DFT results

Compound, Symmetry, Functional, Result
trigonal NaIn2S3, "P-3m1, #164", r2SCAN, incompressibility 55 GPa
orthorhombic ReRuOs(0 1 3) slab, "Ama2, #40", r2SCAN, surface formation energy 3.35 J m-2